formula, symmetry, theory, bulk modulus [GPa]
Ca2Pt3Cu, R-3m, PET-OMAD-S (machine-learned potential), 122
ordered Mg0.5Zn0.5Se, R3m, GGA-PBEsol, 55